Simulation summary

## monoclinic PdPt2Al4 [C2/m, no. 12]
SevenNet-0 (machine-learned potential) results
V/N: 16.2 A^3/atom

## tetragonal In5H9 [I4mm, no. 107]
optB88-vdW results
density of states within about 0.4 eV of the Fermi energy: 0.201 states/eV per atom

## tetragonal La2CoAuC [P4/mmm, no. 123]
DFT (PBEsol) results
formation energy from the elements: -0.44 eV/atom

## cotunnite-type magnesium hydride
HLE17 results
calculated energy gap: 3.52 eV

## rhombohedral Ge3Ga2Se3Te3 [R3m, no. 160]
r²SCAN+rVV10 results
density ρ: 5.933 g/cc
⟨dNN⟩: 2.680 Å
unit cell dimension a: 3.906 Å
lattice parameter c: 62.11 Å
average nearest-neighbor distance at the 6-coordinate Ga site: 2.688 Å

## cubic AlFe2Si [Fm-3m, no. 225]
PET-OMat-S (machine-learned potential) results
V/N: 11.0 A^3/atom

## C5H12N2S [P21/c], at 1 GPa
GW (G₀W₀@PBEsol) results
calculated energy gap: 6.34 eV

## MnS2 [P-3m1]
rev-vdW-DF2 results
density of states within about 0.2 eV of the Fermi energy: 0.507 states/eV per atom
⟨vF⟩: 2.501 10⁵ m/s
spin polarisation near the Fermi level: -25.32 %
maximum site-projected spin moment: 2.734 Bohr magnetons
E_MAE (easy axis > 0): -0.033 meV per atom
uniaxial magnetocrystalline anisotropy constant Ku (positive for easy axis): -0.312 MJ/m³
measured: MnS2 (pyrite, Pa-3): ordered moment = 5 μB (for Mn)

## monoclinic MgZn2Cl6 [C2/m, no. 12], (001)-plane biaxial strain: -2.25%, cell clamped out of plane
DFT (r2SCAN) results
remark: doubtful
hole effective mass mh* harmonically averaged over directions: 1.103 m_0

## tetragonal magnesium orthogermanate [I-42d, no. 122], -1.5% (001) biaxial strain
DFT (r2SCAN) results
calculated energy gap: 4.01 eV
measured: Mg2GeO4 (spinel, Fd-3m): optical gap = 5.1 eV (film, spectroscopic ellipsometry)

## rhombohedral Zr4SiN5 [R-3m, no. 166]
PET-OMat-S (machine-learned potential) results
Voigt–Reuss–Hill shear modulus: 125.4 GPa
VRH-averaged elastic modulus E: 318.0 GPa
elastic constant C11: 362.4 GPa
elastic constant C12: 163.3 GPa
elastic constant C13: 146.9 GPa
elastic constant C33: 415.0 GPa

## monoclinic Rb2K2AgAuP2 [Pm, no. 6], -1.5% (010) biaxial strain
M06 results
calculated energy gap: 2.40 eV